Simulation summary

Crystal; System; Method; Remark; Interatomic distance between bonded Si and N atoms [Å]; Interatomic distance between bonded Si and C atoms [Å]; Height h above the top non-H atom of the adsorbate-free slab [Å]
adsorbate-free Ir (111) facet; "Si atom (in a molecule with no bond to the surface; bonded to N and 3 C; one of 2 alike) of intact adsorbed SiMe3(NHSiMe3), coverage = 0.98/nm2"; r²SCAN+rVV10; at best metastable, as a reacted form is lower; 1.74; 1.87; 4.2